Simulation summary

InGaZnO4 quenched into the amorphous state at 3 K ps⁻¹, O atom (bonded to 3 In and 1 Ga; 3.44 Å from the defect) at an O vacancy holding one H (charge -1; as H on metal; the missing O was bonded to 2 In and 1 Zn; nearest metals In at 1.8 Å, In at 1.8 Å, Zn at 2.0 Å, Ga at 3.0 Å and Ga at 3.4 Å) / DFT-r2SCAN (remark: such values missed their lab check; a learned potential made the glass; metals trap two of the electrons, and in HSE06 such forms are almost never as stable as charge +1) / C_Q (e²qQ/h) of ¹⁷O: -1.86 MHz / electric field gradient asymmetry parameter: 0.37